## Si(100)(2×1) with two I atoms per dimer (one on each Si), etch step (*Si)2(*SiI)SiI + HF(g) → (*Si)2SiIF + *SiHI (HF breaking the Si-Si dimer bond), simulation cell of 1.18 nm²
RPBE//r²SCAN+rVV10 results
remark: not checked against measurements; includes the strain of a crowded layer
E_ads = E(surface + reactant) − E(surface) − E(reactant): -0.06 eV
E(product) − E(separated reactants): 0.92 eV

## α-cristobalite SiO2(101) surface with a single-silanol density of 4.9 nm⁻², reaction O-Mn(EtCp)* + NH3 → O-Mn(NH2)* + EtCpH (co-reactant's ligand exchange; following O-H* + Mn(EtCp)2 → O-Mn(EtCp)* + EtCpH; the grafted Mn is bonded to one O and one OH of the surface), A = 1.63 nm² per surface cell
ωB97M-V//r²SCAN+rVV10 results
remark: not checked against measurements
adsorption energy before reaction, E(adsorbed) − E(separated): -0.99 eV
E(separated products, best site found) − E(separated reactants): 0.76 eV

## NH2/NH-terminated β-Si3N4(0001) (6.0 and 6.0 nm⁻², respectively), reaction N-WF3(NH2)2* + NH3 → N-WF2(NH2)3* + HF (co-reactant's ligand exchange; following N-H* + WF6 → N-WF5* + HF and then N-WF5* + NH3 → N-WF4(NH2)* + HF and then N-WF4(NH2)* + NH3 → N-WF3(NH2)2* + HF; the grafted W is bonded to one N of the surface; one surface proton has also moved), in-plane supercell area of 1.50 nm²
RPBE//r²SCAN+rVV10 results
remark: not checked against measurements; includes a rearrangement of the surface; other bonds change too
E(pre-reaction complex) − E(surface) − E(gas-phase reactant): -0.07 eV

## mixed OH- and H-terminated Ge(100)-(2×1), one of each on every dimer, OH all on one side of the dimer row, reaction O-H* + Ta(NMe2)5 → O-Ta(NMe2)4* + HNMe2 (first ligand exchange), A = 1.28 nm² per surface cell
HSE06-D3(BJ)//r²SCAN+rVV10 with a ωB97M-V cluster correction results
remark: not checked against measurements
adsorption energy before reaction, E(adsorbed) − E(separated): -1.16 eV
ΔE_rxn from the separated reactants to the separated products: -1.42 eV
E(adsorbed products) − E(separated reactants), before desorption: -2.46 eV
energy required to desorb the gaseous product: 1.04 eV

## amorphous Al2O3 with 7.2 OH per nm², reaction O-H* + Si2Cl6 → O-Si(SiCl3)Cl2* + HCl (first ligand exchange; SiCl3 = trichlorosilyl), 1.11 nm² cell
rev-vdW-DF2//r²SCAN+rVV10 results
remark: not checked against measurements; one patch of a glass that a learned potential made; other bonds change too
adsorption energy before reaction, E(adsorbed) − E(separated): -1.09 eV
ΔE_rxn from the separated reactants to the separated products: -1.10 eV
E(adsorbed products) − E(separated reactants), before desorption: -1.49 eV
energy required to desorb the gaseous product: 0.40 eV